MoSSe in P-6m2, Sb substituting for Mo (next to 6 S), 1 in 8 / vdW-DF-cx (remark: doubtful) / total magnetization of the cell 0.181 Bohr magnetons / maximum local spin moment 0.048 Bohr magnetons
Li4NH, (001)-cut slab, about 10 Å thick, with Cu for the outermost Li / GGA-PBEsol / distance between the outermost atomic planes 8.805 Å / substituent–host nearest-neighbor distance in the film 1.759 Å
AlScYN3 in P3m1, trigonal, v_N^0 (next to 3 Sc and 3 Y), 24-atom cell / GGA-PBE (remark: doubtful) / total magnetization of the cell 0.120 Bohr magnetons / maximum local spin moment 0.007 Bohr magnetons
full-Heusler SnFe2Ti (110), 4.2 Å film / GGA-PBEsol (remark: doubtful) / calculated energy band gap 0.00 eV